{"formula": "hexagonal Lu1 Pt2 Zn3", "sg": "#191", "xc": "r2SCAN", "net spin moment [Bohr magnetons per atom]": 0.0}
{"formula": "orthorhombic H4 Li3 Pt3", "sg": "#47", "xc": "r2SCAN", "net spin moment [Bohr magnetons per atom]": 0.0}
{"formula": "orthorhombic Nb2 Sb3 Sn1", "sg": "#42", "xc": "r²SCAN+rVV10", "net spin moment [Bohr magnetons per atom]": 0.0}
{"formula": "Rb2PtICl3", "sg": "Amm2", "xc": "r²SCAN+rVV10", "net spin moment [Bohr magnetons per atom]": 0.0}